At the one-shot HSE06 on r2SCAN+rVV10 orbitals and geometries level, a vacuum-separated HfO2 (011) slab containing 8 cation layers and constructed from the monoclinic structure (space group P21/c) (double-sided H2O adsorption, 4 per side per 37 Å² cell) (remark: this method missed its lab check; some molecules are loosely bound and turn easily; sensitive to the arrangement of H; the k-mesh can miss a band edge) shows an ionisation energy (from the bulk band edge, mean of both faces) of 5.96 eV.